First-principles data

| crystal | symmetry | system | functional | remark | result | expt. |
|---|---|---|---|---|---|---|
| TiMoSSe2Te | #6 | superlattice period 1 + 1 | rev-vdW-DF2 | - | average DOS within approximately ±0.4 eV of the Fermi level 0.364 states/eV per atom | - |
| ZrTi2VSi2Ge2 | Pmm2 | 1 + 1 superlattice | GGA-PBEsol | - | average DOS within approximately ±0.4 eV of the Fermi level 0.628 states/eV per atom | - |
| BiSb | P2/m | 3 + 3 superlattice | r²SCAN | doubtful: differences from other cells or methods may come from unequal k-meshes, smearings or other settings | average DOS within approximately ±0.4 eV of the Fermi level 0.157 states/eV per atom | - |
| TaV | #65 | superlattice period 1 + 1 | PBE+SOC | - | average DOS within approximately ±0.4 eV of the Fermi level 1.539 states/eV per atom | - |
| Co2Zn2O2TeSe | #156 | superlattice period 1 + 1 | LDA+U | doubtful: the average over energy may be far from the value at the Fermi level itself, and can even change the other way | average DOS within approximately ±0.4 eV of the Fermi level 0.317 states/eV per atom | - |
| AlInGa2Sb4 | #16 | superlattice period 1 + 1 | rSCAN | - | average DOS within approximately ±0.4 eV of the Fermi level 0.378 states/eV per atom | - |
| ordered Mo0.5W0.5B4 | #47 | superlattice period 1 + 1 | GGA-PBE | - | average DOS within approximately ±0.4 eV of the Fermi level 0.103 states/eV per atom | - |
| ordered NiSb0.5As0.5 | #187 | - | r²SCAN | - | average DOS within approximately ±0.4 eV of the Fermi level 0.485 states/eV per atom | - |
| bcc elemental iron | #229 | - | r²SCAN | - | average DOS within approximately ±0.4 eV of the Fermi level 0.622 states/eV per atom; spin polarisation in the vicinity of the Fermi level -63.75 %; maximum spin magnetic moment on a single atom 2.820 μB | ordered moment = 2.18 μB (for Fe, spin moment, 3d plus 4s, neutron diffraction) |
| ZrHf2PdSi4 | Pm | - | LDA | - | average DOS within approximately ±0.4 eV of the Fermi level 0.496 states/eV per atom | - |
| ordered Cd0.5Zn0.5O | #123 | - | WC | doubtful | average DOS within approximately ±0.4 eV of the Fermi level 0.039 states/eV per atom | - |
| Ag2CuSn | #6 | - | r²SCAN | - | average DOS within approximately ±0.4 eV of the Fermi level 0.249 states/eV per atom | - |
| Mo2TiVSi4 | #25 | - | GGA-PBE | - | average DOS within approximately ±0.4 eV of the Fermi level 0.602 states/eV per atom | - |
| CeLaTa2Se2 | #99 | - | LDA | - | average DOS within approximately ±0.4 eV of the Fermi level 1.544 states/eV per atom | - |
| ordered PtGe0.5Si0.5 | #31 | - | r²SCAN | - | average DOS within approximately ±0.4 eV of the Fermi level 0.248 states/eV per atom | - |
| hcp gold | - | - | LDA | doubtful | average DOS within approximately ±0.4 eV of the Fermi level 0.305 states/eV per atom | - |
| gamma-MoNi3 | - | - | GGA-PBE | - | average DOS within approximately ±0.4 eV of the Fermi level 0.839 states/eV per atom | - |
| NbW | #129 | superlattice period 2 + 2 | PW91 | - | average DOS within approximately ±0.4 eV of the Fermi level 0.647 states/eV per atom | - |
| Li2CuHgSb2 | P3m1 | 1 + 1 superlattice | rSCAN | - | average DOS within approximately ±0.4 eV of the Fermi level 0.281 states/eV per atom | - |
| CaZrIr4 | #216 | superlattice period 1 + 1 | GGA-PBEsol | - | average DOS within approximately ±0.4 eV of the Fermi level 0.683 states/eV per atom | - |
| HfCo2Ge | #123 | - | GGA-PBEsol | - | average DOS within approximately ±0.4 eV of the Fermi level 0.806 states/eV per atom | - |
| ThBi3 | #221 | - | r²SCAN | - | average DOS within approximately ±0.4 eV of the Fermi level 0.481 states/eV per atom | - |
| Ba2TiRuO6 | #123 | - | GGA-PBEsol | - | average DOS within approximately ±0.4 eV of the Fermi level 0.380 states/eV per atom; spin polarisation in the vicinity of the Fermi level 1.82 %; maximum spin magnetic moment on a single atom 0.162 μB | - |
| FePt2Ni | #47 | - | r²SCAN | - | average DOS within approximately ±0.4 eV of the Fermi level 0.768 states/eV per atom; spin polarisation in the vicinity of the Fermi level -54.65 %; maximum spin magnetic moment on a single atom 3.283 μB | - |
| TaNbW2C2N2 | Pmm2 | 1 + 1 superlattice | LDA | - | average DOS within approximately ±0.4 eV of the Fermi level 0.143 states/eV per atom | - |
| CoCuAl2 | #123 | - | PW91 | - | average DOS within approximately ±0.4 eV of the Fermi level 0.409 states/eV per atom; spin polarisation in the vicinity of the Fermi level 1.01 %; maximum spin magnetic moment on a single atom 0.417 μB | - |
| Hf3Zr3C2N2 | R-3 | 2 + 2 superlattice | LDA | - | average DOS within approximately ±0.4 eV of the Fermi level 0.576 states/eV per atom | - |
| Li4Hf2TaV | #25 | superlattice period 1 + 1 | GGA-PBE | - | average DOS within approximately ±0.4 eV of the Fermi level 0.783 states/eV per atom | - |
| Hf2ZrCN2 | P3m1 | - | GGA-PBEsol | - | average DOS within approximately ±0.4 eV of the Fermi level 0.267 states/eV per atom | - |
| V6NiSi | #200 | superlattice period 1 + 1 | GGA-PBEsol | doubtful | average DOS within approximately ±0.4 eV of the Fermi level 1.327 states/eV per atom; spin polarisation in the vicinity of the Fermi level 3.09 % | - |
| YScN2 | #166 | - | LDA | - | average DOS within approximately ±0.4 eV of the Fermi level 0.046 states/eV per atom | - |
| AgCuSn | #139 | - | r²SCAN | - | average DOS within approximately ±0.4 eV of the Fermi level 0.317 states/eV per atom | - |